DFT results

Co3Pt [I4/mmm], -1.5% uniaxial strain along [001] by AM05 → net magnetic moment 1.41 μB/atom